DFT results

At the mBJ level, the Sb_Se defect (site 1 of 2) in ordered CdS0.6Se0.4 (space group No. 160) (12.5% Sb-doped) (remark: doubtful: the moment doesn't fit the electron count, so bands are partly filled on this k-mesh) shows a total spin moment per cell of 0.778 Bohr magnetons and a highest spin moment of any atom of 0.227 Bohr magnetons.

At the DFT-PBEsol level, a neutral In vacancy (next to 1 As and 3 P) in In2PAs (space group R3m) (28-atom cell) (remark: doubtful: the moment doesn't fit the electron count, so bands are partly filled on this k-mesh) shows a total spin moment per cell of 1.795 Bohr magnetons and a highest spin moment of any atom of 0.117 Bohr magnetons.

At the DFT-PBE level, the H_i^{0} defect in ordered Mg0.5Zn0.5F2 (space group No. 65) (-2% biaxial strain in the (001) plane ({001} in the parent tetragonal cell), 24-atom supercell) shows a total spin moment per cell of 1 Bohr magnetons.

At the DFT-PBEsol level, the Nb_Te defect in TeSO6 (space group No. 148) (site fraction 1/4) shows a total spin moment per cell of 0.994 Bohr magnetons and a highest spin moment of any atom of 0.042 Bohr magnetons.

At the DFT-HSE06 level, the Rh_Cr defect in AuCr2GaO4 (space group No. 12) (ε_biaxial = -1%, strain plane (001) in the ordered-cell basis, Rh doping level 25%) (remark: not the ground state) shows a total spin moment per cell of 8.629 Bohr magnetons and a highest spin moment of any atom of 2.414 Bohr magnetons.

According to DFT-PBEsol, Ge substituting for B (site 1 of 2) in β-LaSc3B4O12 (space group R32) (25% Ge) has a total spin moment per cell of 1 Bohr magnetons and a highest spin moment of any atom of 0.093 Bohr magnetons.

At the DFT-PBEsol level, the Cu_Cd defect (next to 4 Se) in ordered Hg0.25Cd0.75S0.5Se0.5 (space group No. 156) (site fraction 1/12) (remark: doubtful: the moment doesn't fit the electron count, so bands are partly filled on this k-mesh) shows a total spin moment per cell of 0.554 Bohr magnetons and a highest spin moment of any atom of 0.148 Bohr magnetons.

According to DFT-r2SCAN, the V_Al^{0} defect (6-fold site) in YSc2Al3N6 (space group No. 8) (24 atoms/cell) has a total spin moment per cell of 1 Bohr magnetons and a highest spin moment of any atom of 0.254 Bohr magnetons.